First-principles data

At the r2SCAN on HSE06 geometries level, a vacancy of Zr in ZrSiO4 (I41/amd) (charge -3, spin 1/2, about Cs symmetry, nucleus: Zr with 8 O at 1.97 to 2.38 Å, 2.37 Å from the atom with the most spin) (remark: this charge is never the stable one; the state is in doubt) shows a quadrupole coupling eQVzz/h of ⁹¹Zr of -43.4 MHz and a net spin on the atom (in its Voronoi cell) of -0.010 electrons. According to r2SCAN on HSE06 geometries, substitutional C on the O site (CO) in m-ZrO$_2$ (charge +3, spin 1/2, on the O site with 3 Zr at a mean 2.09 Å, about C1 symmetry, nucleus: Zr with 6 O at 2.06 to 2.21 Å and 1 C at 2.33 Å, 2.33 Å from the atom with the most spin) has a quadrupole coupling eQVzz/h of ⁹¹Zr of 38.7 MHz and a net spin on the atom (in its Voronoi cell) of 0.110 electrons. According to HSE06, the Hf vacancy (VHf) in HfZrO$_4$ (Pc, no. 7) (polar orthorhombic phase, Hf and Zr in alternate (001) planes, charge -1, spin 1/2, about C1 symmetry, nucleus: Zr with 7 O at 2.07 to 2.42 Å, 3.26 Å from the atom with the most spin) (remark: the state is in doubt) has a quadrupole coupling eQVzz/h of ⁹¹Zr of -56.2 MHz, a field-gradient asymmetry η of 0.41, a net spin on the atom (in its Voronoi cell) of -0.003 electrons, a net s spin on the atom (in its PAW sphere) of -0.001 electrons and a net d spin on the atom (in its PAW sphere) of -0.002 electrons. At the r2SCAN on HSE06 geometries level, a vacancy–Zr defect pair (VO–ZrSi) in quartz (SiO$_2$) (P3$_2$21, no. 154) (charge -1, spin 1/2, about C1 symmetry, nucleus: Zr with 3 O at 1.98 to 2.01 Å, part of the defect and with the most spin) (remark: not checked against measurements) shows a quadrupole coupling eQVzz/h of ⁹¹Zr of 36.7 MHz.